ruthenium thermal ALD on Ru(0001), precursor RuH2(PF3)4, second reactant O2, third reactant CH3OH, doses: 10 Pa for 2 s then 100 Pa for 10 s then 100 Pa for 10 s, with 5 s purges by a mean-field microkinetic model on optB88-vdW//rev-vdW-DF2 (worse than guessing on published processes) (remark: this model missed its lab check; unlimited, CVD-like growth from an endless supply of gas; not yet steady) -> net Ru growth per cycle (100 °C) 0.58 atoms/nm², net Ru growth per cycle (400 °C) 0.49 atoms/nm²